RPBE ΔSCF on r²SCAN+rVV10 geometries run on clean CoSi₂(111) surface with Si–Co–Si trilayer termination, surface Co atom (bonded to 7 Si, and to Si of the adsorbate; 0.5 Å below the adsorbate-free surface's top heavy atom) beside reacted SiH3(NEt2) (split into C4H12NSi (on Co and Si) and H (on Co and Si)), coverage 0.91 per nm² (remark: its lab check passed, but had no case like this; its calibration, in a metal, may not carry over; other products may be lower) finished: cobalt 2p3/2 electron binding energy below the Fermi level after calibration against a single experimental peak = 778.80 eV
RPBE ΔSCF on r²SCAN+rVV10 geometries run on clean (0001) surface of cobalt, surface Co atom (bonded to 9 Co, and to Cl of the adsorbate; 0.1 Å above the adsorbate-free surface's top heavy atom; one of 6 alike) beside reacted MoCl5 (split into Cl4Mo (on Co) and Cl (on Co)), coverage 1.19 per nm² (remark: its lab check passed, but had no case like this; its calibration, in a metal, may not carry over; other products may be lower; about the mean of a spin-split line) finished: cobalt 2p3/2 electron binding energy below the Fermi level after calibration against a single experimental peak = 778.06 eV